formula, space group, system, functional, result
ZrTi3N4, Pmmm, -, HSE06, theoretical band gap 0.00 eV
wurtzite BP, -, +1.5% biaxial strain in the (11-20) plane, GFN1-xTB (tight binding), elastic strain energy 6.743 meV atom⁻¹; average in-plane stress (tensile positive) 5.862 GPa
TiNiCuSi2, "I-4m2, tetragonal", -, HSE06, formation energy from the elements -0.50 eV atom⁻¹
Mg2Cd2Se3S, "P1, triclinic", -, PBEsol, transverse elastic wave velocity in the polycrystal 1.446 km s⁻¹; Debye characteristic temperature from elastic data 165.8 K
Zr3TiPb2O4, Amm2, -, PBEsol, net spin moment 0.07 μB/atom
SnGeO4, "Cmmm, orthorhombic", -1.5% biaxial strain in the (001) plane, PBEsol, elastic strain energy 5.423 meV atom⁻¹; average in-plane stress (tensile positive) -5.268 GPa
Rb4Br3I, "Cmmm, orthorhombic", -, LC-ωPBE, incompressibility 12 GPa
NiAlGe, "F-43m, cubic", -, r²SCAN+SOC, volume 14.6 Å³ per atom